Simulation summary

We ran mBEEF on Mo3AsP2 in P-6m2 and found that its volume is 14.6 Å³/atom.

We ran LDA on AgBa2Sb in R3m (remark: without LO-TO splitting) and found that its highest zone-center phonon frequency is 122 cm-1.

When tetragonal barium tungsten oxide ((001) biaxial strain, ε = -3%) is calculated with GW (G0W0 from HSE06), the calculated smallest direct gap is 7.546 eV.

We ran HSE06+D3(BJ) on BiSb3S4F4 in Pm and found that its mean electron effective mass is 0.47 m_e.